Simulation summary

We ran r2SCAN+rVV10 on single-layer SnS with the SnS structure (strained by -2% along armchair and clamped along zigzag, atoms relaxed from a polar structure) (remark: not checked against measurements) and found that its smallest Sn-S separation for Sn atoms having 5 neighbors is 2.57 Å and its maximum Sn-S distance for Sn with 5 neighbors is 3.22 Å.